Crystal, Symmetry, System, Theory, Remark, Result
reactant complex of the gas-phase ligand exchange Ru(CH3)Cp(CO)2 + AlH3 → RuH(CH3)(CO)2 + AlH2Cp, -, multiplicity = 1, PBE0-D3(BJ)//ωB97X-D3(BJ), not checked against measurements, ΔH(298 K) relative to separated reactants -49.7 kJ mol⁻¹
LuSi (lutetium monosilicide), "Cmcm, No. 63", Lu self-interstitial, PBEsol + transition-state theory with r2SCAN vibrations, the same calculation in r2SCAN missed its lab check on diffusion in compounds; its lowest form is Lu on Si's site plus Si interstitial, log10 of the defect diffusion coefficient along the c axis in cm²/s at 300 °C -12.7
α-alumina, -, "pair made of an O-site vacancy and H at an interstitial site, charge 0, spin 1/2, about C1 symmetry, nucleus: Al with 1 H at 1.65 Å and 5 O at 1.85 to 2.00 Å, 3.43 Å from the atom with the most spin", hybrid DFT (HSE06), this charge is never the stable one; the isotropic part lacks core polarization, isotropic ²⁷Al HFCC 243 MHz; axial hyperfine coupling constant b of ²⁷Al with A∥ = a + 2b 11.3 MHz
α-cristobalite SiO2(101) slab with single (Q3) silanols at a coverage of 4.9 nm⁻², -, "N atom (in C4H13N2Zr; bonded to 2 C and Zr; one of 2 alike) of the adsorbed product of the step O-Zr(NMe2)3* → O-ZrH(NMe2)2* + MeN=CH2 (earlier: Zr(NMe2)4 binds at O-H and loses NMe2 as HNMe2), surface coverage 0.61 nm⁻²", HSE06 ΔSCF on r2SCAN+rVV10 geometries, "its lab check passed, but had no case like this; the product may have lower forms", "N 1s binding energy (referenced to the vacuum level of the adsorbate-free surface, calibrated to one measured line) 403.04 eV"
wurtzite AlN with Mg on 8.33% of the cation sites and Ti on 8.33% of the cation sites, -, "(0001) film at +1% biaxial strain, one quasi-random Al40Mg4Ti4N48 cell, single domain", r2SCAN+rVV10, not checked against measurements, "piezoelectric stress coefficient e33 2.08 C/m²; piezoelectric stress coefficient e31 -0.55 C/m²; piezoelectric stress coefficient e15 -0.20 C/m²; thin-film piezoelectric stress constant e31,f (clamped) -1.39 C/m²"
Cu substituting for Al at the asymmetric 31° grain boundary (-5 -3 4)/(-3 2 1) in θ-CuAl2, -, "lowest arrangement found, 7.25 antisite atoms per nm²", LAK + Landauer transport, the same calculation in r2SCAN missed its lab check on pure metals' clean boundaries; may depend on the cell's size, "resistance-area product 1.39 fΩ m²; electron reflection coefficient R (mean), (-5 -3 4) side incidence 57.0 %; electron reflection coefficient R (mean), (-3 2 1) side incidence 55.6 %; conductance per area from the Landauer formula 0.4059 ×10¹⁵ S/m²"
dissociation of SiCl2Br into SiCl2 and Br in the gas phase, -, -, ωB97M-V//ωB97X-D3(BJ), not checked against measurements, energy required to break the bond at T = 0 K 1.94 eV
a single Cu adatom on Cu(111) with a quarter monolayer of S, -, -, transition-state theory on r2SCAN+rVV10, not checked against measurements; the added element's arrangement is assumed, adatom hop rate per path along the easy diffusion direction at 25 °C 31000 s⁻¹; adatom hop rate per path along the easy diffusion direction at 100 °C 1.5e+06 s⁻¹; adatom hop rate per path along the easy diffusion direction at 250 °C 1.2e+08 s⁻¹; adatom hop rate per path along the easy diffusion direction at 400 °C 1.4e+09 s⁻¹
"Au/TiN(111) (single adatom, 1 ML NH adsorbed at next-layer N sites)", -, no chemical reaction with the support, r2SCAN+rVV10, this method missed its lab check; an idealized termination, energy required to remove the adatom from the surface to vacuum as a free atom 1.71 eV
a shorted capacitor of tetragonal (P4mm) BaTiO3 (001) between Al(001) electrodes, -, "17 cation planes thick, ending in BaO, fcc Al strained to fit the film, abrupt single-domain model", r2SCAN+rVV10, "this method missed its lab check; an electrode reconstructed; sensitive to spin; carriers spilled into the film in r2SCAN+rVV10, so barriers and fields reflect a pinned band edge, not the interface; rough, as the potential in the film isn't linear; includes any change in the interface's bonding", "Φn(P away from electrode) − Φn(P toward electrode) 0.02 eV; switching-induced shift of the electron injection barrier, extrapolated to a thick film (P away from minus toward the electrode) 0.06 eV; effective screening length λ_eff 0.008 Å"
ordered Hf0.5Zr0.5O2, "Pc, No. 7", "N at an interstitial site, ferroelectric orthorhombic phase with alternating (001) planes of Hf and Zr, q = +2, S = 1/2, near-C1 symmetry", DD-PBE0 on HSE06 geometries, -, total hafnium spin population 0.03 electrons; total nitrogen spin population 0.57 electrons; total oxygen spin population 0.40 electrons; total zirconium spin population 0.00 electrons
Mo at the Σ5 (310)[001] symmetric tilt grain boundary in fcc Ir, -, one solute atom per 0.94 nm², DFT (r2SCAN), not checked against measurements, E(solute at its most stable site on either fracture surface) − E(solute on a substitutional site in bulk Ir) -0.27 eV
gas-phase dissociative electron attachment e⁻ + TiCl4(NCMe) → TiCl4⁻ + MeCN, -, NCMe: acetonitrile, PBE0-D3(BJ)//ωB97X-D3(BJ), not checked against measurements, thermochemical threshold at 0 K -2.44 eV
"Ir(CH2CHCH2)(CO)3* → Ir(CO)3* + CH2CHCH2* step on the Si-terminated IrSi(011) surface, indexed with b < a < c", -, -, RPBE//rev-vdW-DF2, this method puts whole depositions too far uphill, ΔE_rxn (species adsorbed separately) -1.10 eV
Al(acac)(CH3)2/Mo(110), -, acac: acetylacetonate, optB88-vdW//rev-vdW-DF2, "the same calculation in rev-vdW-DF2 missed its lab check; some starts fell apart, so it may be short-lived", "adsorption energy E_ads (negative = bound) -2.87 eV; formation energy taking Al(s), CH4(g), H2O(g) and H2(g) as the reference states 1.44 eV"
wurtzite GaN, P63mc, interstitial Al, DFT (r2SCAN), -, "nearest-neighbour Al–N distance, charge state +3 1.90 Å; nearest-neighbour Al–N distance, charge state +1 1.90 Å"
(-111)-oriented β-ZrF4 surface, -, "ligand transfer F* + Hacac → acac* + HF, which hands acac to a top Zr atom (originally bonded to 6 F), 1.80 nm² supercell", HSE06-D3(BJ)//r2SCAN+rVV10, not checked against measurements, "energy of adsorption before the reaction step (negative if bound) -1.46 eV; reaction energy ΔE = E(separated products) − E(separated reactants) -0.42 eV; ΔE from separated reactants to adsorbed products, prior to desorption -0.48 eV; reaction energy of the product desorption step 0.06 eV"
WBr3⁻ + Br dissociation channel of isolated WBr4⁻, -, -, ωB97M-V//ωB97X-D3(BJ), not checked against measurements, dissociation energy at 0 K 3.50 eV
clean MgO(100), -, "C atom (in C3H9Si; bonded to 3 H and Si; one of 3 alike) of the adsorbed product of the step SiMe3(NMe2) → SiMe3* + NMe2*, surface coverage 0.71 nm⁻²", r2SCAN ΔSCF on r2SCAN+rVV10 geometries, not checked against measurements; the product may have lower forms, "C 1s BE shift referenced to C attached to 3 H and one Si in TMSDMA vapor -1.25 eV; C 1s core-electron binding-energy shift excluding final-state relaxation, relative to C coordinated by 3 H and Si in gas-phase SiMe₃(NMe₂) -0.21 eV; final-state (relaxation) part of the C 1s binding-energy shift vs C bound to 3 H and one Si in gaseous (dimethylamino)trimethylsilane -1.04 eV"
diamond cubic silicon, -, "pair made of a substitutional As atom and a substitutional Pt atom, charge -1, spin 1, about C3v symmetry, nucleus: As with 3 Si at 2.37 Å and 1 Pt at 2.42 Å, part of the defect, 2.42 Å from the atom with the most spin", PBEsol on HSE06 geometries, the ground state is unsure; sensitive to the k-mesh, CQ(⁷⁵As) -104 MHz; N↑ − N↓ in the atom's Voronoi cell 0.028 electrons
amorphous In-Ga-Zn oxide (In:Ga:Zn = 1:1:4), -, "Zn atom (bonded to 5 O at 1.99 to 2.23 Å), defect-free, quenched sample 1", LAK on r2SCAN geometries, such values missed their lab check; a learned potential made the glass, nuclear quadrupole coupling constant C_Q of ⁶⁷Zn -14.3 MHz
V_O near the a-HfO2/a-In3GaZn2O8 interface, -, "2.0 Å into the amorphous HfO2 from interface 1, total charge +1, reaction: H in the O vacancy → the vacancy + H on a nearby anion", r2SCAN + harmonic transition-state theory, one path at one site in one model; may include a change elsewhere in the stack; the products have a lower arrangement; only H's modes are counted; no tunnelling; not checked against measurements, deuterium kinetic isotope effect (kH/kD) for the backward reaction at 125 °C 4.6; deuterium kinetic isotope effect (kH/kD) for the backward reaction at 400 °C 2.6
gas-phase reaction BaEt2 → BaHEt + C2H4, -, -, PBE0-D3(BJ), not checked against measurements; the saddle lies below the separated products, "ΔH‡_298K for a single step 82.5 kJ mol⁻¹; single-step entropy of activation, ΔS‡, at 298 K and 1 bar 0 J/(mol K)"
Cl_Co substitutional defect at the Σ11 (113) symmetric [1-10]-tilt grain boundary in fluorite CoSi2, -, Γ = 1/0.94 atoms/nm², DFT (r2SCAN), not checked against measurements; the host has moments that may be an artifact; the fracture surfaces are metastable, "change in ideal work of separation per segregant atom, Rice-Wang thermodynamic model, segregant remaining at its as-fractured site (negative if embrittling) -3.72 eV; change in work of separation per unit area (solute left in its as-cleaved position) -0.64 J m⁻²; solute segregation energy to the free surface of CoSi2, substitutional bulk reference, no migration to another surface site after cleavage (negative favours segregation) -4.63 eV"
reaction Ru(acac)2(CO)2* → Ru(CH3C(O)CC(CH3)O)(acac)(CO)2* + H* on Al-terminated RuAl(100) precovered with 1.9 acac per nm², -, "1.61 nm² cell, acac: acetylacetonate", optB88-vdW//rev-vdW-DF2, "the same calculation in rev-vdW-DF2 missed its lab check on clean surfaces' barriers; the barrier may be too high, as the path starts above the reactants' lowest state; any barrier to entering the layer is left out", ETS − E(gas-phase reactant) -2.71 eV
the gas-phase dissociation SiCl2(OMe2) → SiCl(OMe2) + Cl, -, -, r2SCAN-D4//ωB97X-D3(BJ), not checked against measurements, energy required to break the bond at T = 0 K 4.37 eV
threefold-coordinated C atom (Si_3≡C•) near the interface of SiO2 on polar 4H-SiC faces, -, "0.8 Å into the 4H-SiC from interface 2, the C face, (000-1), of 4H-SiC against SiO2, total charge 0, reaction: C-H + H′2 → C-H′ + HH′", DFT (r2SCAN), "one path at one site in one model; only H's modes are counted, with one too many at the saddle; the same calculation in HSE06 missed its lab check", "zero-point energy contribution to the forward reaction barrier for hydrogen (¹H) 0.104 eV; forward-barrier shift from zero-point motion with deuterium 0.074 eV; ΔZPE of the reverse barrier with hydrogen 0.082 eV; ΔZPE of the reverse barrier with deuterium 0.058 eV; zero-point energy of the products minus that of the reactants, with hydrogen 0.022 eV; ΔZPE of reaction for D 0.016 eV"
4H-silicon carbide, -, "Ir at an interstitial site, spin state with total moment 1 μB for defect charge 0 and 0 μB for defect charge -1", r2SCAN + one-dimensional multiphonon theory with HSE06 coupling, "such values missed their lab check badly, and real capture can be far faster", "electron-capture cross section of the 0 charge state at 300 K, direct multiphonon process 6.7e-17 cm²"
cleavage of the Si–N bond of the silicon nitride cluster model SiH(OH)2-NHSiH3 by HF in aqueous solution, -, "associative pathway, 3 additional explicit waters, etchant concentration 1 mol/L", ωB97M-V/C-PCM//B3LYP-D4, this method missed its lab check; the change with temperature is unreliable; ωB97M-V's Si-N barriers are far below those from measured etch rates, per-bond log10 TST rate (rate in s⁻¹) for 1 M etchant at T = 80 °C 3.4
"InGaZnO4 (amorphous, low density, 4.75 g/cm³)", -, "O atom (of a hydroxyl; neighbours Ga at 1.92 Å (which has 4 O), In at 2.15 Å (5 O); H at 0.973 Å; 0.97 Å from the defect) at interstitial H (charge +1; as a hydroxyl; nearest metals Ga at 2.6 Å, In at 2.8 Å, Ga at 2.9 Å, Zn at 3.0 Å and Zn at 3.4 Å)", HSE06 ΔSCF on r2SCAN geometries, "a learned potential made the glass; without the cell's charged background, about 0.2 eV higher per unit of positive charge", oxygen 1s core-level binding energy minus its mean value in the film without defects 2.01 eV
RuSi (ruthenium monosilicide), "Pm-3m, No. 221", Pt dopant on a Si site, RPBE, not checked against measurements, "E_f − E_f,min for Pt sites, Ru-rich limit bounded by zero native defect formation energy 1.18 eV; E_f − E_f,min for Pt sites, Si-rich limit bounded by zero native defect formation energy 3.66 eV; ΔEf relative to the most stable Pt site (midpoint chemical potentials) 2.42 eV"
"(Sc, F) co-doped rutile TiO2 with 1 Sc replacing Ti and 1 F replacing O in 16 formula units", -, "lowest-energy config. found, stress = 0, SG Cm, ideal rutile axes, a ≤ b", PBEsol on r2SCAN+rVV10 geometries, this method missed its lab check, "ε∞,aa 6.92; b-axis optical permittivity 6.92; high-frequency dielectric constant along c 8.28"